Formula & Space group & Case & Functional & Result \\
\hline
Cu$_{2}$GeSe$_{2}$Te & Imm2 & (100) facet, 6.1 Å film & GGA-PBEsol & surface energy per unit area 0.38 J m-2 \\
MnCo$_{5}$Ga$_{2}$ intermetallic & I4/mmm & (100) facet, 8.0 Å film & GGA-PBEsol & electron work function 4.81 eV \\
ordered GeS$_{0.125}$Se$_{0.375}$Te$_{0.5}$ & Pm & neutral Te-on-Se antisite defect (site 2 of 3), 32-atom cell & HSE & theoretical widest DOS gap near the Fermi level E$_{F}$ 0.656 eV; theoretical energy of the lowest unoccupied state relative to the highest occupied state 0.656 eV \\
Pd$_{9}$Al$_{2}$Bi intermetallic & P4/mmm & Ni on the Pd site (site 1 of 4), 1 in 36 & r²SCAN & energy of substitution 0.74 eV \\
Hf$_{2}$ZrC$_{2}$ (hafnium zirconium carbide) & R-3m & Sc on the Zr site, 1 in 7 & HSE & energy of substitution 0.76 eV \\
Ti$_{2}$Pt intermetallic & I4/mmm & (100) facet, 6.3 Å film & r2SCAN+SOC & electron work function 3.61 eV \\
Ca$_{6}$SeTe$_{5}$ & C2/m & - & HSE & formation energy per atom -1.89 eV per atom \\
Sn3Ge12Si & P3m1 & neutral Sn vacancy (site 3 of 3), 48-atom cell & HSE & theoretical energy of the lowest unoccupied state relative to the highest occupied state 0.000 eV \\